Task: estimate the r2SCAN+rVV10 result for SiBi₄Te₇ [P-3m1] (+0.75% (0001) biaxial strain).
Answer: lattice parameter a 4.373 angstrom, c-axis lattice parameter 24.25 angstrom, density ρ 7.266 g/cc, avg. NN distance rNN 3.055 angstrom, shortest bond length from Bi to its first coordination sphere 3.061 angstrom and maximum distance from Bi to its first-shell neighbors 3.277 angstrom

Task: estimate the MS0 result for YFeSn [P4/nmm] (on the lattice of YFeGe) (remark: doubtful: the cells may be in different spin or electronic states, so their differences needn't come from the stated change).
Answer: density of states within about 0.2 eV of the Fermi energy 0.611 states/eV per atom

Q: What does r2SCAN+rVV10 give for KPb2F5 [I4/mmm]?
A: The hole conductivity effective mass (directional harmonic mean) is 1.444 m0, the Hill shear modulus is 21.89 GPa, the Young's modulus (Voigt–Reuss–Hill average) is 54.88 GPa, the elastic stiffness constant C11 is 108.4 GPa and the elastic stiffness constant C12 is 28.16 GPa.

Task: estimate the HSE06 result for LaCoGa₆ [P4/mmm].
Answer: density of states within about 0.2 eV of the Fermi energy 0.299 states/eV per atom

Q: What does AM05 give for HfNi₂Ru₄Zn [Amm2] (-2.25% biaxial strain parallel to (001), zero out-of-plane strain)?
A: The calculated electronic band gap is 0.0 eV.

Q: What does PET-OMat-S (machine-learned potential) give for HfIrSn [F-43m]?
A: The volume is 21 Å3/atom.

Q: What does HSE06 give for wurtz-kesterite Ag₂ZnSiS₄ (under an applied pressure of 3 GPa)?
A: The calculated lowest direct band-gap energy E_dir is 3.211 eV and the hole conductivity effective mass (directional harmonic mean) is 0.814 m0.
In experiments on Ag2ZnSiS4 (monoclinic, Pc) at ambient pressure, the band gap is 3.28 eV (direct).

Q: What does evGW0@r2SCAN give for a 2D slab of InSiTe₃ (both in-plane lattice constants changed by +3%)?
A: The calculated lowest direct band-gap energy E_dir is 2.100 eV.

Task: estimate the RPA@r2SCAN result for TaS2H [R3m].
Answer: ΔEf -1.0 eV per atom

Task: estimate the LDA result for Sn2VMo2Te10 [P-3m1].
Answer: density of states within about 0.4 eV of the Fermi energy 0.882 states/eV per atom, spin polarization near EF 16.57 % and maximum site-projected spin moment 1.692 μ_B

Task: estimate the r2SCAN result for BiRuO₃ [Pm-3m].
Answer: density of states within about 0.2 eV of the Fermi energy 0.582 states/eV per atom, spin polarization near EF -73.60 % and maximum site-projected spin moment 0.864 μ_B

Q: What does LDA give for FeTeCl₇ [P1] (under an applied pressure of 8 GPa) (remark: doubtful)?
A: The electron effective mass is 3.17 m0.